Computed values

bare Cu(100) surface, ordered monolayer of the phosphonic acid C11H25O3P (R-PO(OH)2 → RPO3H* + ½ H2, R = undecyl) by r2SCAN+rVV10 on rev-vdW-DF2 geometries (remark: not checked against measurements; a small difference, which magnifies errors) -> differential reaction energy per molecule from 3.94 to 4.51 molecules/nm² (negative = favorable) -4.2 eV
amorphous HfO2 with 6.7 OH per 100 Å² of surface, inhibitor layer of diethyl sulfide (bound by Et2S → Et2S*), 1.19 nm² cell by ωB97M-V//r2SCAN+rVV10 (remark: r2SCAN+rVV10 missed its lab check on layers' densities and losses; one patch of a glass that a learned potential made; this layer may not form) -> reaction energy per added molecule from 0 to 0.8 per nm² -1.28 eV, reaction energy per added molecule from 0.8 to 1.7 per nm² -0.72 eV, reaction energy per added molecule from 1.7 to 2.5 per nm² -0.84 eV
hydroxylated α-cristobalite SiO2(101) with 4.9 OH/nm² as single silanols, ordered monolayer of the silanetriol C12H25F3O3Si (O-H* + R-Si(OH)3 → O-Si(OH)2R* + H2O, R = 12,12,12-trifluorododecyl) by BEEF-vdW on rev-vdW-DF2 geometries (remark: not checked against measurements; the silanes aren't cross-linked; a small difference, which magnifies errors) -> differential reaction energy per molecule from 2.45 to 4.90 molecules/nm² (negative = favorable) -0.8 eV
clean Ru(0001) surface, inhibitor layer of isopropanol (bound by iPrOH → C3H7O* + ½ H2), 1.57 nm² cell by rev-vdW-DF2//r2SCAN+rVV10 (remark: r2SCAN+rVV10 missed its lab check on layers' densities and losses) -> reaction energy per added molecule from 3.8 to 4.4 per nm² -0.10 eV
bare Mo(110), ordered monolayer of the phosphonic acid C4H11O3P (R-PO(OH)2 → RPO3H* + ½ H2, R = butyl) by r2SCAN+rVV10 on rev-vdW-DF2 geometries (remark: not checked against measurements; a small difference, which magnifies errors) -> differential reaction energy per molecule from 3.58 to 4.09 molecules/nm² (negative = favorable) -3.6 eV, differential reaction energy per molecule from 4.09 to 4.77 molecules/nm² (negative = favorable) -4.2 eV
amorphous Al2O3 with 7.2 OH per 100 Å² of surface, inhibitor layer of HCOOH (bound by HCOOH + OH* → CHO2* + H2O), 1.11 nm² cell by HSE06-D3(BJ)//r2SCAN+rVV10 (remark: r2SCAN+rVV10 missed its lab check on layers' densities and losses; one patch of a glass that a learned potential made; sensitive to the site; the slab has a lower form) -> reaction energy per added molecule from 0 to 0.9 per nm² -0.76 eV, reaction energy per added molecule from 0.9 to 1.8 per nm² -0.66 eV, reaction energy per added molecule from 1.8 to 2.7 per nm² -0.07 eV, reaction energy per added molecule from 2.7 to 3.6 per nm² -0.39 eV, reaction energy per added molecule from 3.6 to 4.5 per nm² -0.02 eV, reaction energy per added molecule from 4.5 to 5.4 per nm² 0.46 eV
clean W(110) surface, inhibitor layer of 1-octanethiol (bound by OctSH → C8H17S* + ½ H2), 1.48 nm² cell by rev-vdW-DF2//r2SCAN+rVV10 (remark: r2SCAN+rVV10 missed its lab check on layers' densities and losses) -> reaction energy per added molecule from 4 to 4.7 per nm² -1.90 eV, reaction energy per added molecule from 4.7 to 5.4 per nm² -2.27 eV, reaction energy per added molecule from 5.4 to 6.1 per nm² -3.14 eV, reaction energy per added molecule from 6.1 to 6.7 per nm² 1.92 eV
pristine TiN(100), inhibitor layer of butanoic acid (bound by nPrCOOH → C4H7O2* + ½ H2), 1.78 nm² cell by rev-vdW-DF2//r2SCAN+rVV10 (remark: r2SCAN+rVV10 missed its lab check on layers' densities and losses; its electronic state is in doubt) -> reaction energy per added molecule from 0 to 0.6 per nm² -2.30 eV, reaction energy per added molecule from 0.6 to 1.1 per nm² -2.37 eV, reaction energy per added molecule from 1.1 to 1.7 per nm² -2.38 eV, reaction energy per added molecule from 1.7 to 2.2 per nm² -2.44 eV, reaction energy per added molecule from 2.2 to 3.4 per nm² -2.47 eV, reaction energy per added molecule from 3.4 to 3.9 per nm² -2.31 eV
amorphous Si3N4 film surface with NH2 and NH site densities of 4.3 and 4.3 nm⁻², respectively, inhibitor layer of chlorotrimethylsilane (bound by SiMe3Cl + H* → SiC3H9* + HCl), 1.16 nm² cell by rev-vdW-DF2//r2SCAN+rVV10 (remark: r2SCAN+rVV10 missed its lab check on layers' densities and losses; one patch of a glass that a learned potential made; the slab has a lower form; this layer may not form) -> reaction energy per added molecule from 0 to 0.9 per nm² 0.14 eV, reaction energy per added molecule from 0.9 to 1.7 per nm² 0.18 eV
pristine anatase TiO2(101), ordered monolayer of the carboxylic acid C7H6O2 (R-COOH → RCOO* + H*, R = phenyl, H* on a surface anion) by optB88-vdW on rev-vdW-DF2 geometries (remark: not checked against measurements; a small difference, which magnifies errors; at one density or more, protons moved, so the layer isn't quite the equation's product) -> differential reaction energy per molecule from 3.45 to 5.17 molecules/nm² (negative = favorable) -1.2 eV